{"compound": "zircon-type ZrSiO4", "system": "point defect Sc(Zr), chemical potentials referenced to the elemental phases", "method": "rev-vdW-DF2 with HSE06 band edges", "remark": "not checked against measurements", "E_form (EF at midgap) [eV]": 0.74, "most stable charge state with the Fermi level at midgap [e]": -1}
{"compound": "interstitial hydrogen near the interfaces of Si3N4 with the two polar faces of Al0.25Ga0.75N", "system": "1.7 Å into the amorphous Si3N4 from interface 1, the metal face, (0001), of Al0.25Ga0.75N against Si3N4, bonded to 1 N at charge +1, bonded to 1 Ga at charge -1", "method": "HSE06", "remark": "one site in one model; the defect moves or rebonds away from this site; this method missed its lab check", "+1/-1 trap level above the Al0.25Ga0.75N valence band edge [eV]": 3.13, "EC − Et (+1/-1, Al0.25Ga0.75N) [eV]": 0.59, "(+1/-1) charge transition level above the VBM of amorphous Si3N4 [eV]": 2.47, "trap depth below the conduction band of amorphous Si3N4, +1/-1 transition [eV]": 1.98}
{"compound": "CF4* → CF3* + F* on Ru(0001)", "method": "r2SCAN+rVV10//rev-vdW-DF2", "remark": "not checked against measurements", "reaction energy at infinite separation of the adsorbed species [eV]": -0.81}
{"compound": "cyclo[C(CHCH3)CHCHCHCH] adsorbed on Al/Ni-terminated NiAl(110)", "method": "detailed balance with unit sticking on optB88-vdW//rev-vdW-DF2", "remark": "the same calculation in rev-vdW-DF2 missed its lab check on binding energies", "lg(k_des/s⁻¹) at T = 200 °C": 5.5, "lg(k_des/s⁻¹) at T = 300 °C": 7.8, "lg(k_des/s⁻¹) at T = 400 °C": 9.3}
{"compound": "reaction Ir(acac)3(g) + Al(CH3CH(CH2)CH3)3(g) → IrAl(s) + 9/2 CH2CCHCCH(g) + 3/2 CO2(g) + 3 CO(g) + 15 H2(g)", "system": "acac: acetylacetonate", "method": "rev-vdW-DF2", "remark": "this method missed its lab check, putting depositions too far uphill", "electronic reaction energy ΔEr [eV]": 26.43, "reaction free energy at 200 °C with each gas at 1 bar [eV]": 7.28, "reaction free energy at 300 °C with each gas at 1 bar [eV]": 4.08, "reaction free energy at 400 °C with each gas at 1 bar [eV]": 0.87}
{"compound": "tetragonal polymorph of ZrO2 (P42/nmc) with germanium replacing 6.25% of the host cations", "system": "+2% biaxial strain relative to the polar phase's (111) plane, lowest-energy orientation for this phase, one Zr30Ge2O64 SQS cell", "method": "PBEsol", "remark": "the same calculation in r2SCAN+rVV10 missed its lab check; the tetragonal cell is distorted, and is tetragonal only on average", "average clamped static dielectric constant": 37.3, "static κ normal to the film at fixed strain, fourfold axis about 55° off the film normal": 29.7, "ε_min^S (static, smallest principal value)": 20.6, "intermediate principal value of the clamped static dielectric tensor": 35.7, "largest principal static relative permittivity ε^S": 55.5}
{"compound": "Pd-doped Σ11 (113)[1-10] symmetric tilt grain boundary in fcc Cu", "system": "substitutional at the most compressed Cu site, one solute per 0.85 nm²", "method": "r2SCAN", "remark": "this method missed its lab check", "energy of the segregated solute minus that of the solute on a substitutional site in bulk Cu [eV]": 0.04}
{"compound": "non-crystalline InGaZnO4", "system": "O atom (bonded to 2 In and 1 Ga; 3.27 Å from the defect) at an O vacancy (charge 0; the missing O was bonded to 1 In, 1 Ga and 2 Zn; nearest metals Ga at 1.5 Å, Zn at 1.7 Å, In at 2.3 Å, Zn at 2.6 Å and Zn at 3.3 Å)", "method": "LAK on r2SCAN geometries", "remark": "such values missed their lab check; a learned potential made the glass", "oxygen-17 quadrupolar coupling C_Q [MHz]": 4.35}
{"compound": "amorphous BN with sp² bonding", "system": "reaction B-N + H2 → B-H + H-N of one molecule with one B-N bond, bond selected as typical, B–N distance 1.45 Å, first shell of 3 N for the attacked B and 3 B for the leaving N, B–N–B angles involving the bond 116°, 130°", "method": "r2SCAN+rVV10", "remark": "not checked against measurements; the glass is a bond-switching model", "encounter complex energy relative to the infinitely separated molecule and glass [eV]": 1.27}
{"compound": "non-crystalline Ga2O3", "system": "O atom (neighbours Ga at 1.84 Å (which has 4 O), Ga at 1.86 Å (4 O), Ga at 2.03 Å (5 O)), defect-free, melt-quenched sample 1, broadened by 1 eV, energy scale aligned to the experimental peak of ZnO", "method": "LAK with a full core hole on r2SCAN geometries", "remark": "such values missed their lab check; a learned potential made the glass", "oxygen K-edge photoabsorption onset (defined by σ reaching 0.25 Mb) [eV]": 532.69, "center of gravity of the O K-edge absorption from 528 to 548 eV [eV]": 538.83, "energy position of peak 1 of 3 in the O K-edge X-ray absorption near-edge structure [eV]": 534.2, "O K-edge XAS peak position (peak 2 of 3) [eV]": 540.0, "energy of the 3rd of 3 peaks in the O K-edge XAS spectrum [eV]": 546.0}
{"compound": "the reaction NH2NH* → NHNH* + H* on Ir(111) precovered with 13.6 F per nm²", "system": "1.03 nm² cell", "method": "harmonic transition-state theory on r2SCAN+rVV10//rev-vdW-DF2", "remark": "the same calculation in rev-vdW-DF2 missed its lab check on clean surfaces' barriers; the barrier may be too high, as the path starts above the reactants' lowest state", "log10(k1/s⁻¹), forward step, T = 200 °C": 0.4, "log10(k1/s⁻¹), forward step, T = 300 °C": 2.7, "log10(k1/s⁻¹), forward step, T = 400 °C": 4.3, "base-10 logarithm of the per-site reverse rate constant in s⁻¹ at 300 °C and unit coverages": 4.5}
{"compound": "the reaction SiCl2I2* → SiCl2I* + I* on Mo/Si-terminated tetragonal MoSi2(110)", "method": "r2SCAN+rVV10//rev-vdW-DF2", "remark": "not checked against measurements", "reaction energy at infinite separation of the adsorbed species [eV]": -0.62}